DFT results

With r2SCAN meta-GGA, we obtain for the complex formed by substitutional C and substitutional As in diamond cubic elemental silicon (charge -1, C3v symmetry, local vibrational mode: the only one, 2-fold degenerate) an isotope shift of the harmonic wavenumber (¹³C in place of ¹²C at the defect's C) of -24.7 cm-1.